## α-SnO (space group P4/nmm, no. 129), Cd_Sn, site fraction 1/16
DFT (LDA) results
density of states N(E) averaged over approximately EF ± 0.4 eV: 0.063 states/eV per atom

## Rh2In5 intermetallic (space group C2/m, no. 12), (001)-oriented surface, 14.3 Å thick film
DFT (LDA) results
computed band gap: 0.00 eV

## NaSr2LaS4 (space group P2/m), neutral Na-on-La antisite, 32-atom cell
r2SCAN+rVV10 results
remark: doubtful: the moment doesn't fit the electron count, so bands are partly filled on this k-mesh
total spin magnetic moment of the cell: 1.678 Bohr magnetons
largest single-site spin moment (m_max): 0.292 Bohr magnetons

## Sc2RuCo intermetallic (space group Fm-3m, no. 225), (110)-oriented surface, 11.0 Å thick film
HSE12s results
computed band gap: 0.00 eV

## BaPdAg2In4 intermetallic (space group R-3m, no. 166), Cu_Pd, site fraction 1/4
DFT-PBEsol results
substitution energy E_sub: 1.24 eV

## hafnium vanadium aluminum carbide (HfV3Al2C2) (space group P3m1, no. 156), Va_V^0 (site 3 of 3), vs. pure elements, 32 atoms/cell
DFT-PBEsol results
formation energy: 4.09 eV

## NbW5Mo4 intermetallic (space group P4/mmm, no. 123), (110)-oriented surface, 8.9 Å thick film
HISS results
computed band gap: 0.00 eV

## Sr2Mg2SiGe (space group P4mm), Zn substituting for Mg, 1 in 8
DFT-HSE06 results
substitution energy E_sub: 0.32 eV

## Ag2CuSbSe4(100) surface (space group I-42m, no. 121), 14.3 Å thick film
HISS results
remark: doubtful: it includes the strain energy of another functional's geometry
E_surf: 0.60 J m-2

## Hf5Bi4 intermetallic (space group I4/m, no. 87)
DFT-HSE06 results
density of states N(E) averaged over approximately EF ± 0.2 eV: 0.757 states/eV per atom

## Na3NbS2Se2 (space group Fmm2), neutral Nb vacancy, 32-atom cell
PBE0-1/3 results
computed width of the largest electronic gap close to EF: 2.598 eV
computed occupied-unoccupied gap: 2.598 eV
total spin magnetic moment of the cell: 1 Bohr magnetons
largest single-site spin moment (m_max): 0.488 Bohr magnetons

## Sc4Si3GeO14 (space group P1)
SevenNet-0 (machine-learned potential) results
formation energy per atom: -3.04 eV/atom

## AgCu3Ni2Sn2 intermetallic (space group R-3m, no. 166), (11-20)-oriented surface, 6.4 Å thick film
DFT-r2SCAN results
average nearest-neighbour interatomic distance: 2.519 Å
film thickness measured between the outermost atomic centers: 4.743 Å
minimum interatomic distance: 2.446 Å

## ThZrTiO6 (space group Cm), (010) surface, 7.8 Å film
HISS results
VBM depth below vacuum: 7.75 eV

## W2Ru3Ir3 intermetallic (space group P-6m2, no. 187), Ta_W (site 1 of 2), site fraction 1/6
r2SCAN+rVV10 results
density of states N(E) averaged over approximately EF ± 0.4 eV: 0.592 states/eV per atom

## PdAu8 intermetallic, film, in (110) orientation,, ~12 Å thick ({100} of the parent cubic lattice)
DFT-HSE06 results
remark: doubtful
density of states N(E) averaged over approximately EF ± 0.2 eV: 0.201 states/eV per atom